First-principles data

At the PBE level, CdZnO2 in P3m1 (-1.5% biaxial strain in the (0001) plane) shows a lattice strain Δd/d0 of the (0001) planes of 1.226 %. At the r2SCAN+rVV10 level, ScGeSbTe4 in R3m (+2% biaxial strain in the (0001) plane) shows a lattice strain Δd/d0 of the (0001) planes of -1.994 %. At the PBE level, GaAlCu2O4 in P-3m1 (-3% biaxial strain in the (0001) plane) (remark: doubtful) shows a lattice strain Δd/d0 of the (0001) planes of 1.073 %. At the PBE+D3(BJ) level, GaIn3Se2S2 in P3m1 (-3% biaxial strain in the (0001) plane) shows a lattice strain Δd/d0 of the (0001) planes of 1.785 %. According to PBEsol, SnNi2Sc2S in R3m (-2% biaxial strain in the (0001) plane) has a lattice strain Δd/d0 of the (0001) planes of 1.378 %. At the PBE level, wurtzite AlSb (-1.2% biaxial strain in the (0001) plane) shows a lattice strain Δd/d0 of the (0001) planes of 0.547 %. According to LDA, Al2InScAs4 in P3m1 (+0.75% biaxial strain in the (0001) plane) has a lattice strain Δd/d0 of the (0001) planes of -0.581 %. According to PBE+D3(BJ), InGa3Se2S2 in P3m1 (-2.25% biaxial strain in the (0001) plane) has a lattice strain Δd/d0 of the (0001) planes of 1.239 %. According to PBE, ZnSiN2 in R-3m (-1% biaxial strain in the (0001) plane) has a lattice strain Δd/d0 of the (0001) planes of 0.373 %. According to PBE, B8 BaO (-0.5% biaxial strain in the (0001) plane) has a lattice strain Δd/d0 of the (0001) planes of 0.187 %. According to PBEsol, AgKBr2 in P-3m1 (+1.5% biaxial strain in the (0001) plane) has a lattice strain Δd/d0 of the (0001) planes of -1.226 %. According to PBE, IrRhCo8 in P3m1 (+0.75% biaxial strain in the (0001) plane) has a lattice strain Δd/d0 of the (0001) planes of -0.438 %. According to PBEsol, Ge2Si in P3m1 (+3% biaxial strain in the (0001) plane) has a lattice strain Δd/d0 of the (0001) planes of -1.212 %. At the PBE level, Si5Ge3Sn2 in R3m (-1.5% biaxial strain in the (0001) plane) shows a lattice strain Δd/d0 of the (0001) planes of 0.619 %. At the r2SCAN level, Ti3Pt3GeSi2 in P-62m (-1% biaxial strain in the (0001) plane) shows a lattice strain Δd/d0 of the (0001) planes of 1.007 %. According to PBE, Hf3ZrNb2N6 in P3m1 (-1% biaxial strain in the (0001) plane) has a lattice strain Δd/d0 of the (0001) planes of 0.904 %. At the r2SCAN level, Ni4GeSi3 in R3 (+2.4% biaxial strain in the (0001) plane) shows a lattice strain Δd/d0 of the (0001) planes of -2.572 %. According to r2SCAN, InHgPt in P3m1 (-1.2% biaxial strain in the (0001) plane) has a lattice strain Δd/d0 of the (0001) planes of 1.459 %. According to PBE, NbTaLi2O6 in R3 (-0.75% biaxial strain in the (0001) plane) has a lattice strain Δd/d0 of the (0001) planes of 0.443 %. According to PBEsol, AlGa5N6 in P31m (+1.5% biaxial strain in the (0001) plane) has a lattice strain Δd/d0 of the (0001) planes of -0.727 %. According to PBEsol, O2-CoLiO2 in P6_3mc (-2.25% biaxial strain in the (0001) plane) has a lattice strain Δd/d0 of the (0001) planes of 1.261 %. According to PBEsol, anti-CdI2-type Ta2C (-2% biaxial strain in the (0001) plane) has a lattice strain Δd/d0 of the (0001) planes of 1.177 %. According to PBEsol, ZrHfSe4 in R-3m (-1% biaxial strain in the (0001) plane) has a lattice strain Δd/d0 of the (0001) planes of 0.816 %. At the PBE level, In2Sc3N5 in R-3m (-0.75% biaxial strain in the (0001) plane) shows a lattice strain Δd/d0 of the (0001) planes of 0.377 %. According to PBE, SnCuNi2 in P3m1 (-1.5% biaxial strain in the (0001) plane) has a lattice strain Δd/d0 of the (0001) planes of 1.132 %. According to PBE, CrMo5Ti2N8 in P3m1 (+2% biaxial strain in the (0001) plane) has a lattice strain Δd/d0 of the (0001) planes of -1.105 %. At the PBEsol level, FeMnGe in P6_3/mmc (+0.5% biaxial strain in the (0001) plane) shows a lattice strain Δd/d0 of the (0001) planes of -0.234 %. At the PBEsol level, Ca5As3H in P63/mcm (-2% biaxial strain in the (0001) plane) shows a lattice strain Δd/d0 of the (0001) planes of 1.362 %. According to PBE+D3(BJ), Ga4Te3Se in P3m1 (+2.25% biaxial strain in the (0001) plane) has a lattice strain Δd/d0 of the (0001) planes of -1.392 %. At the PBE+D3(BJ) level, MoNbS2Se2 in P3m1 (-2.4% biaxial strain in the (0001) plane) shows a lattice strain Δd/d0 of the (0001) planes of 0.954 %. According to LDA, Zn3S2Te in P3m1 (-1% biaxial strain in the (0001) plane) has a lattice strain Δd/d0 of the (0001) planes of 0.636 %. At the PBEsol level, LiNaS2 in P3m1 (-0.75% biaxial strain in the (0001) plane) shows a lattice strain Δd/d0 of the (0001) planes of 0.261 %.